First-principles data

Crystal	Case	Theory	Remark	WF at 11.2 per nm² [eV]	q_Bader per adsorbate (average, 11.2 nm⁻²) [e]
SiCl on NiSi(111) with mixed Ni/Si termination	1.16 nm² of surface per periodic cell	rev-vdW-DF2	the surface itself rearranges; at best metastable in rev-vdW-DF2	5.41	0.06